Calculated properties

[PBEsol] Al2 As1 Ga1 Sb2 [I-4m2]: electron effective mass = 0.05 m_e
[PBEsol] Zn2STe [P-4m2]: electron effective mass = 0.12 m_e
[r2SCAN] Li2ZrN2 (lithium zirconium nitride) [P-3m1], (0001)-plane biaxial strain: +0.8%: electron effective mass = 0.82 m_e
[PBEsol] hexagonal lanthanum(III) oxide, under uniaxial strain of -1.2% in the [0001] direction: electron effective mass = 1.22 m_e
[PBEsol] rhombohedral potassium niobium oxide [R3m], under biaxial strain of -2.25% in the (0001) plane, other dimensions fixed: electron effective mass = 0.50 m_e
[WC] LiBaAs [P-6m2]: electron effective mass = 0.11 m_e
[PBEsol] wurtzite aluminium nitride, at a pressure of 6 GPa: electron effective mass = 0.31 m_e
[PBE+SOC] HgF2 [Fm-3m], at 1.5 GPa: electron effective mass = 0.28 m_e